Calculated properties

We ran r²SCAN+rVV10 on the band of the bend of CH bonded to two C and Ru (mixed with the C-C stretch of CH bonded to two C and Ru; the highest in wavenumber of 6 such; 2 modes per cell) at the reacting site after the step RuCp2 → Ru(C5H5)* + C5H5* on bare W(110) (1.1 nm² cell) (remark: not checked against measurements; the product may have lower forms) and found that its per-cell infrared absorption intensity for light polarized normal to the surface is 0.0 km/mol. We ran harmonic transition-state theory on rev-vdW-DF2 on the reaction CH3OH* → CH2OH* + H* on Mo(321) precovered with 2.4 (Cp) per nm² (1.67 nm² cell) (remark: this method missed its lab check on clean surfaces' barriers; the layer has a lower arrangement that the search missed; any barrier to entering the layer is left out) and found that its log₁₀ of the reaction probability per gas-surface collision at 300 °C, without blocking by the layer is -4.5.